compound & symmetry & functional & result \\
\hline
BaW$_2$P$_2$Se$_2$ & Pmm2 & r²SCAN+rVV10 & density 7.63 g/cm³; energy above competing phases 268 meV/atom; cohesive energy 5.27 eV/atom \\
BaFe$_2$O$_4$ (barium monoferrite) & Cmc2$_1$ & hybrid DFT (HSE06) & computed least direct gap 4.69 eV \\
La$_2$Ni$_2$Se$_5$ & P2$_1$/m & r²SCAN+rVV10 & energy of formation -1.40 eV/atom \\
Al$_3$B$_8$ & Fmmm & DFT (r2SCAN) & energy of formation -0.01 eV/atom \\